Computed values

DFT-HSE06 predicts that Cs4PbSn3 [Cc] has a theoretical energy gap of 1.38 eV.
r²SCAN linear response, Monte Carlo predicts that Ba₂FeP₂F [P4̄m2] has a Néel point calculated by the linear-response method of 686 K.
DFT-PBE predicts that CoB₂ [P6/mmm] has a ΔHf of 0.01 eV/atom.
r²SCAN+rVV10 predicts that Cs₂AgNbS₄ [I4̄] has a crystallographic density Dx of 3.93 g/cm^3, an energy relative to competing phases of 75 meV per atom and a cohesive energy of 4.13 eV/atom.
r²SCAN+U gives marokite-type Mn₃O₄ a crystallographic density Dx of 5.32 g/cm^3 and an energy relative to competing phases of 42 meV per atom. Experimentally, Mn3O4 (hausmannite, I41/amd) has a density of 4.873 g/cm³ (293 K, X-ray density).
DFT-r2SCAN predicts that LiYSiO4 [I-4] has a bulk modulus B0 of 129 GPa.
r²SCAN+U predicts that NaMn4O8 [P42/m] has a crystallographic density Dx of 4.41 g/cm^3 and an energy relative to competing phases of 7 meV per atom.
r²SCAN+U predicts that FeReO₅ [Cmc2₁] has a ΔHf of -1.64 eV/atom.
r²SCAN+U gives FeThI₅Cl [P1] (remark: the magnetic order is undecided) a maximum on-site magnetic moment of 3.61 μ_B, a Js of 0.13 T and a lowest energy among non-FM spin configurations, referenced to FM of 0.0 meV per magnetic atom.
DFT-PBE gives Li₂Ce₂Bi₃ [R3̄m] a crystallographic density Dx of 7.22 g/cm^3, an energy relative to competing phases of 43 meV per atom, a cohesive energy of 3.46 eV/atom and an electronic density of states at the Fermi level N(EF) of 1.57 per eV per atom.
r²SCAN+rVV10 predicts that NbSeS [P6₃mc] (remark: the magnetic order is undecided) has a maximum on-site magnetic moment of 0.46 μ_B, a Js of 0.16 T, an unsigned degree of spin polarisation at EF of 69 % and a lowest energy among non-FM spin configurations, referenced to FM of 2 meV per magnetic atom.
r²SCAN+rVV10 predicts that BaAg₂Te₂ [P3̄m1] has a ΔHf of -0.88 eV/atom.
r²SCAN+rVV10 predicts that BaCo₂Se₃ [Cmcm] has a ΔHf of -0.94 eV/atom.
DFT-r2SCAN predicts that La3Y4Th4 [I4/mmm] has a crystallographic density Dx of 7.61 g/cm^3 and a cohesive energy of 4.67 eV/atom.
r²SCAN+U predicts that Na₃Mn₂O₅ [P1̄] has a ΔHf of -1.94 eV/atom.
DFT-HSE06 gives CeRhBi [Pnma] a theoretical energy gap of 0.00 eV.